Simulation summary

At the DFT (r2SCAN) level, Na2NiTe2 (space group Cmc21) shows a ρ of 4.55 g/cm³, a decomposition energy (negative if stable) of 84 meV per atom and an E_coh of 2.94 eV per atom.